Computed values

compound & system & functional & remark & E$_{a}$(from adsorbed state, 250 °C) in the Arrhenius rate law [eV] & log10(k/s⁻¹) from the adsorbed state at 250 °C \\
\hline
amorphous SiO$_{2}$ surface bearing 4.1 OH groups per nm² & reaction [C5H13O2Si]* + Ru(PhEt)(Et-chd) → [C5H13O2Si]Ru(PhEt)* + Et-chd (Ru(PhEt)(Et-chd) = (1-ethyl-1,4-cyclohexadiene)(ethylbenzene)ruthenium) at a full inhibitor layer of trimethoxy(propyl)silane (bound by Si(nPr)(OMe)3 + H* → SiC5H13O2* + CH4O; 2.8 per nm²), 1.45 nm² cell, gas at 10 Pa & transition-state theory on HSE06-D3(BJ)//r2SCAN+rVV10 & not checked against measurements; crowded by its periodic images; from a constrained structure, not a true saddle; one patch of a glass that a learned potential made; the constraint may raise the top; the slab has a lower form; the true top may be higher; with estimated vibrations & 3.09 & -16.8 \\